First-principles data

Pb2K2O3 in I213, No. 199 | r2SCAN (remark: signs depend on the cell's orientation) | piezoelectric strain coefficient d14 1.1 pC/N
IrInMg2O6 in R3, No. 146 | r²SCAN and HSE06 (remark: signs depend on the cell's orientation) | piezoelectric strain coefficient d11 -2.3 pC/N | piezoelectric strain coefficient d14 0.0 pC/N | piezoelectric strain coefficient d15 3.0 pC/N | piezoelectric strain coefficient d22 1.2 pC/N | piezoelectric strain coefficient d31 -0.6 pC/N | piezoelectric strain coefficient d33 0.0 pC/N
triclinic dicalcium phosphate in P1, No. 1 | r2SCAN (remark: signs depend on the cell's orientation) | piezoelectric strain coefficient d11 0.8 pC/N | piezoelectric strain coefficient d12 -0.2 pC/N | piezoelectric strain coefficient d13 -0.7 pC/N | piezoelectric strain coefficient d14 0.6 pC/N | piezoelectric strain coefficient d15 0.8 pC/N | piezoelectric strain coefficient d16 -0.6 pC/N
K2S2 (potassium disulfide) in P-62m, No. 189 | r²SCAN+rVV10 and r²SCAN (remark: signs depend on the cell's orientation) | piezoelectric strain coefficient d11 -2.5 pC/N
HgCdTe2 in Cm | r²SCAN+rVV10 and r²SCAN (remark: signs depend on the cell's orientation) | piezoelectric strain coefficient d31 3.3 pC/N | piezoelectric strain coefficient d32 -1.8 pC/N | piezoelectric strain coefficient d33 -2.4 pC/N | piezoelectric strain coefficient d35 -2.0 pC/N
ordered Ta0.5Nb0.5VO3 in R3, No. 146 | r²SCAN+U and HSE06 (remark: signs depend on the cell's orientation) | piezoelectric strain coefficient d11 1.2 pC/N | piezoelectric strain coefficient d14 2.6 pC/N | piezoelectric strain coefficient d15 5.5 pC/N | piezoelectric strain coefficient d22 0.0 pC/N | piezoelectric strain coefficient d31 0.5 pC/N | piezoelectric strain coefficient d33 0.3 pC/N
CrAgP2Se6 in C2, No. 5 | r²SCAN+rVV10 and PBEsol+U (remark: signs depend on the cell's orientation) | piezoelectric strain coefficient d14 2.2 pC/N | piezoelectric strain coefficient d16 2.0 pC/N | piezoelectric strain coefficient d21 1.0 pC/N | piezoelectric strain coefficient d22 -0.9 pC/N | piezoelectric strain coefficient d23 -0.6 pC/N | piezoelectric strain coefficient d25 -1.6 pC/N
ordered MgTe0.5Se0.5 in Cm, No. 8 | r²SCAN+rVV10 and r²SCAN (remark: signs depend on the cell's orientation) | piezoelectric strain coefficient d11 5.0 pC/N | piezoelectric strain coefficient d12 -1.9 pC/N | piezoelectric strain coefficient d13 -2.8 pC/N | piezoelectric strain coefficient d15 3.6 pC/N | piezoelectric strain coefficient d24 -8.0 pC/N | piezoelectric strain coefficient d26 -3.2 pC/N